Computed values

Compound  System  Functional  Average chromium–carbon bond length [angstrom]  Shortest intermolecular d(N···H) [angstrom]  Shortest intermolecular d(C···H) [angstrom]  Minimum intermolecular H–H distance [angstrom]
solid Cr(C7H8)(C7H5N) (C7H8 has SMILES Cc1ccccc1, C7H5N has SMILES N#Cc1ccccc1)  molecular crystal, orthorhombic, Pbca, Z = 8  rev-vdW-DF2  2.148  2.56  2.70  2.13